First-principles data

1. the reaction H2* + F* → HF* + H* on Mo(110) precovered with 10.7 F per nm², 1.12 nm² cell: r2SCAN+rVV10//rev-vdW-DF2 (remark: the same calculation in rev-vdW-DF2 missed its lab check on clean surfaces' barriers; the layer has a lower arrangement that the search missed; the clean surface's value is doubtful) transition-state destabilization relative to the clean surface, both energies referenced to the gas (positive = less stable) 0.62 eV
2. gaseous AlMe(NCO)⁻, singlet, anion of: (isocyanato)(methyl)aluminium: ωB97X-D3(BJ) Hirshfeld charge on Al -0.09 e, Hirshfeld charge of the methyl ligand -0.37 e, Hirshfeld charge on the isocyanato ligand -0.54 e
3. PbTi2C MAX phase: HSE (remark: not checked against measurements) AFS (sum of spin-up and spin-down) 24.2 Å⁻², average carrier speed at the Fermi level 6.36 ×10⁵ m/s, density of states at the Fermi level 0.421 states/(eV atom)
4. a free-standing (011) film of 8 cation layers cut from polar orthorhombic (Pca21) HfO2, polar axis c, with 1 × (O replaced by N on the positive face and H⁺ added on the negative face) per 37 Å² cell: one-shot HSE06 on r2SCAN+rVV10 orbitals and geometries (remark: not checked against measurements; sensitive to the arrangement of H; the k-mesh can miss a band edge) electron affinity from the bulk CBM at the positive polar surface 0.94 eV, electron affinity of the P− face measured from the bulk EC 0.65 eV